Simulation summary

1. B5N3AsP in Amm2, #38: r²SCAN mean As–neighbor distance (4 nearest neighbors) 2.020 Å
2. ordered MgSb0.5As1.5 in C2, #5: HSE06 mean As–neighbor distance (4 nearest neighbors) 2.595 Å, mean Sb–neighbor distance (4 nearest neighbors) 2.760 Å